amorphous Al2O3 with 7.2 OH per nm², reaction Mo(PhEt)2 → Mo(PhEt)* + PhEt (Mo(PhEt)2 = bis(ethylbenzene)molybdenum), 2.22 nm² cell; optB88-vdW//r²SCAN+rVV10 (remark: r2SCAN+rVV10 missed its lab check on barriers; a lower path may exist; one patch of a glass that a learned potential made; other bonds change too; the saddle may be that of another motion; the slab has a lower form); barrier height measured from the adsorbed state: 2.16 eV; transition-state level, with the zero of energy at the separated reactants: 0.84 eV
W(110) with 0.9×10¹⁴ Br/cm² on its terrace, etch step *WBr + *Br → WBr2(g) (the W is an adatom, and takes Br from the terrace), 1.13 nm² cell; RPBE//r²SCAN+rVV10 (remark: not checked against measurements; a higher saddle may lie on the way; the initial surface has a lower form); kinetic barrier: 0.27 eV
low-cristobalite SiO2(101) with 4.9 single silanol groups per square nanometre, reaction W(CO)6 → W(CO)5* + CO (neutral ligand's displacement), 1.63 nm² cell; r²SCAN+rVV10 (remark: not checked against measurements); ΔE‡ (from the adsorbed state): 1.53 eV; ΔE‡ measured from the infinitely separated reactants: 0.97 eV; Ea,rev (from adsorbed products): 0.70 eV; maximum uphill energy along the full pathway through desorption, from any state to any later one: 1.53 eV
Si(100)-(2×1) passivated with one Cl per dimer atom (two per dimer), etch step Cl2(g) → Cl (held as an anion, near the surface but with no covalent bond to it) + Cl (on the site's own Si and its neighbour Si), with the surface's Si-Si (the named bond) parted (the first reaction of Cl2 near the Si-Si dimer bond of (*Ge)(*Si)(*SiCl)SiCl; Ge in place of one of the site's Si neighbours), 1.18 nm² cell; r²SCAN+rVV10 (remark: this method missed its lab check on barriers; another bond may react more easily); barrier height measured from the adsorbed state: 0.63 eV; relative energy of the transition state, with the separated reactants as zero: 0.45 eV; reverse activation barrier, Ea,rev: 0.71 eV; overall activation energy, taken as the largest climb from any state to a later one: 0.63 eV
Si0.5Ge0.5(100)-(2×1), with one H on each dimer atom, etch step (*Ge)2(*SiH)GeH + CH3(g) → (*Ge)2(*SiH)Ge• + CH4(g) (CH3• taking H), 1.22 nm² cell; r²SCAN+rVV10 (remark: this method missed its lab check on barriers; no saddle was found; one random arrangement of the alloy; semilocal DFT tends to lower or remove radicals' barriers); activation energy from the initial state: 0.00 eV; effective activation energy Ea,eff (largest uphill climb from any state to a later one, desorption included): 0.14 eV
bare Mo(110) slab, reaction SiMe3(NEt2) → C7H18NSi* + H* (by C-H scission; SiMe3(NEt2) = (diethylamino)trimethylsilane), 1.12 nm² cell; r²SCAN+rVV10 (remark: this method missed its lab check on barriers); barrier height measured from the adsorbed state: 0.43 eV; transition-state level, with the zero of energy at the separated reactants: -0.74 eV
non-crystalline HfO2 with 6.7 surface OH groups per square nanometer, reaction PH3 → PH2* + H* (with the H going to the surface's O), 1.19 nm² cell; rev-vdW-DF2//r²SCAN+rVV10 (remark: r2SCAN+rVV10 missed its lab check on barriers; one patch of a glass that a learned potential made; other bonds change too); barrier height measured from the adsorbed state: 0.86 eV; transition-state level, with the zero of energy at the separated reactants: 0.36 eV
β-Si3N4(0001) with Si-H and NH surface densities of 6.0 and 6.0 nm⁻², reaction aniline → NHPh* + H* (by N-H scission, opening one of the surface's Si-N bonds), 1.50 nm² cell; r²SCAN+rVV10 (remark: this method missed its lab check on barriers); barrier height measured from the adsorbed state: 1.99 eV; transition-state level, with the zero of energy at the separated reactants: 1.36 eV
wurtzite CoO(0001) with 5.7 bridging OH per nm² (a model of cobalt's native oxide), reaction [C6H5N]H* + MoCl5 → [C6H5N]MoCl4* + HCl at a full inhibitor layer of aniline (bound by aniline + OH* → C6H6N* + H2O; 3.6 per nm²), 1.40 nm² cell; optB88-vdW//r²SCAN+rVV10 (remark: not checked against measurements; from a constrained structure, not a true saddle; its electronic state is in doubt; the adsorbed precursor is ionized, so this holds only at about one per cell; this method nearly closes the oxide's gap); barrier height measured from the adsorbed state: 0.70 eV
bare (100) face of TiN, reaction C6H9* + H2O → hexyne + OH* at a full inhibitor layer of 3-hexyne (bound by hexyne → C6H9* + ½ H2; 2.8 per nm²), 1.78 nm² cell; RPBE//r²SCAN+rVV10 (remark: r2SCAN+rVV10 missed its lab check on layers' densities and losses); barrier height measured from the adsorbed state: 0.25 eV; transition-state level, with the zero of energy at the separated reactants: 0.14 eV; reaction energy from the separated reactants to the adsorbed products: -0.84 eV; reaction energy from the separated reactants to the separated products: -1.74 eV; by-product desorption energy: -0.90 eV